Simulation summary

ordered W0.5Mo0.5S0.5Se1.5 [Pmn21, No. 31], 2D sheet, 3 layers | LDA (remark: doubtful) | mean electron effective mass 0.79 electron masses
HfZr5N6O3 [Cm] | GGA-PBEsol (remark: doubtful) | mean electron effective mass 1.65 electron masses
tetragonal CuI, 2D sheet, 1 layer | PBE+D3(BJ) | mean electron effective mass 0.35 electron masses
Mg2PbO4 [Fd-3m] | LDA | mean electron effective mass 0.19 electron masses
AgLiNbO6Ta [R3, No. 146] | GGA-PBE | mean electron effective mass 1.54 electron masses
BaSrZnTeO6 [F-43m] | GGA-PBEsol | mean electron effective mass 0.22 electron masses
BiBr3 [P-31m], sheet, 2 layers | PBE+D3 | mean electron effective mass 0.48 electron masses
LiCrPBr [P3m1] | GGA-PBEsol | mean electron effective mass 1.11 electron masses
ILiO4 [I41/a, No. 88] | LDA | mean electron effective mass 0.45 electron masses
MgO4SnZn [Pmc21, No. 26] | mBJ | mean electron effective mass 0.38 electron masses
ordered Ga0.5AlIn0.5O3 [R3, No. 146] | GGA-PBEsol | mean electron effective mass 0.29 electron masses
ordered AlSb0.75As0.25 [P-43m, No. 215] | r²SCAN | mean electron effective mass 0.18 electron masses